Simulation summary

* CrNaTe2 (#164), (10-12) surface plane: r2SCAN energy of hydrogen adsorption with the regularized-restored SCAN (r²SCAN) functional 0.72 eV, OH adsorption energy using the regularized-restored SCAN (r²SCAN) functional 0.244 eV, difference in adsorption energy (H minus OH) at the r2SCAN level 0.48 eV